First-principles data

LuScV2O8 (lutetium scandium vanadium oxide) (I-4m2) by r2SCAN+D3(BJ)-ATM => heat of formation -3.21 eV/atom